DFT results

According to PBEsol, W$_{8}$Os$_{2}$C$_{7}$ (space group R$\bar{3}$m, No. 166) has a volume of 11.0 A^3/atom.
At the r2SCAN level, Ce2RuIr3 (space group R-3m) (no spin) shows a volume of 18.1 A^3/atom.
At the r2SCAN+rVV10 level, CsCoO$_{2}$ (space group Fd$\bar{3}$m, No. 227) shows a volume of 18.2 A^3/atom.
At the r2SCAN level, TaV2W2 (space group I4/mmm) shows a volume of 15.2 A^3/atom.
According to HSE06, Cs$_{2}$Cu$_{2}$SnSe$_{4}$ (space group Cm, No. 8) has a volume of 31.9 A^3/atom.
According to r2SCAN+U, CsTlMnCl$_{6}$ (space group F$\bar{4}$3m, No. 216) has a volume of 30.2 A^3/atom.
At the r2SCAN level, Li4Zn2Fe3S7 (space group C2) shows a volume of 18.1 A^3/atom.
According to r2SCAN, Rb3MnO3 (space group P-1) has a volume of 20.2 A^3/atom.
According to r2SCAN+U, HfVO$_{3}$ (space group R3c, No. 161) has a volume of 11.7 A^3/atom.
According to r2SCAN+U, Li2CoTiO4 (space group C2) has a volume of 9.0 A^3/atom.
At the PBE level, Cs$_{4}$TlMnS$_{4}$ (space group I222, No. 23) shows a volume of 37.5 A^3/atom.
At the PBEsol level, AgPdO$_{3}$ (space group R$\bar{3}$, No. 148) shows a volume of 11.9 A^3/atom.